Calculated properties

Q: What does DFT-LDA give for the (11-20) surface plane of potassium scandium selenide (KScSe2) [R-3m, no. 166] (5.9 Å film) (remark: doubtful: it includes the strain energy of another functional's geometry)?
A: The γ_surf is 0.73 J m⁻².

Task: estimate the PET-OMAD-S (machine-learned potential) result for the (110) surface of In2Ge [Fm-3m] (7.2 Å film).
Answer: γ_surf 0.39 J m⁻²

Task: estimate the TM result for the BiGaTeO6 (11-20) surface [P312, no. 149] (10.4 Å film) (remark: doubtful: it includes the strain energy of another functional's geometry).
Answer: γ_surf 1.23 J m⁻²

Q: What does PET-OMat-S (machine-learned potential) give for the ordered InP0.8As0.2 (100) surface [I-4, no. 82] (4.7 Å film)?
A: The γ_surf is 0.75 J m⁻².

Task: estimate the r2SCAN meta-GGA result for the (11-20) surface plane of zirconium nitride (Zr3N2) [R3m, no. 160] (8.0 Å film).
Answer: γ_surf 2.21 J m⁻²

Task: estimate the PET-MAD-S 1.6 (machine-learned potential) result for the (100) surface of Ta4Ru [I4/m] (3.6 Å film).
Answer: γ_surf 3.02 J m⁻²

Task: estimate the WC result for the Pb3S2Se (010) surface [P21/m, no. 11] (6.0 Å film) (remark: doubtful: it includes the strain energy of another functional's geometry).
Answer: γ_surf 0.23 J m⁻²

Task: estimate the DFT (PBEsol) result for the B2 GdCu (110) surface (14.6 Å film).
Answer: γ_surf 1.07 J m⁻²